Computed values

| compound | symmetry | system | functional | cleavage energy [J/m2] |
|---|---|---|---|---|
| BN | P-6m2 | ultrathin sheet, 1-layer slab | r2SCAN+rVV10 | 0.4 |
| Sc2Ge2S5 | P-3m1 | ultrathin sheet, 2 ML | rev-vdW-DF2 | 0.3 |
| gamma-GaSe | - | ultrathin sheet, 2 ML | PBE+D3(BJ) | 0.3 |
| TlGaS2 | P3m1 | ultrathin sheet, 4 ML | r2SCAN+D4 | 0.4 |
| ordered InTe0.5Se0.5 | R3m | ultrathin sheet, 1-layer slab | MACE-MPA-0+D3(BJ) (machine-learned potential) | 0.3 |
| 1T'-MoTe2 | - | ultrathin sheet, 2 ML | PBE+D3(BJ) | 0.6 |
| SnGeBi4Se8 | Cm | ultrathin sheet, 2 ML | r2SCAN+D3(BJ) | 0.3 |
| CdTeMoO6 | P-42_1m | ultrathin sheet, 1-layer slab | PET-MAD-S 1.6+D3(BJ) (machine-learned potential) | 0.6 |
| WMoS3Se | Cm | ultrathin sheet, 1-layer slab | PBE+D3(BJ) | 0.6 |
| BiTeCl | P6_3mc | ultrathin sheet, 2 ML | PBE+D3(BJ) | 0.3 |
| MoReS4 | Pm | ultrathin sheet, 1-layer slab | r2SCAN+D3(BJ)-ATM | 0.3 |
| Bi2Sb2S3Te3 | C2/m | ultrathin sheet, 1-layer slab | optB88-vdW | 0.3 |